PBE predicts that the AuLi2Mg3(10-10) surface (P-3m1, #164) (8.0 Å thick film) has a vacuum work function of 2.8 eV.

PBEsol gives the Al3NiRu2(1 0 0) surface (Cmmm, #65) (8.2 Å thick film) a vacuum work function of 4.8 eV.